First-principles data

formula & symmetry & method & energy of mixing from NbRu2Ga and NbRu2In in the Fm-3m structure [meV/atom] \\
\hline
Nb$_{3}$Ru$_{6}$InGa$_{2}$ & Immm, no. 71 & HSE12s & 9.441 \\